## FeO(SeO4) in P4/n
r2SCAN+U results
formation energy per atom: -0.8 eV atom⁻¹

## MoPo2 in P63/mmc
r2SCAN+D4 results
formation energy per atom: 0.0 eV atom⁻¹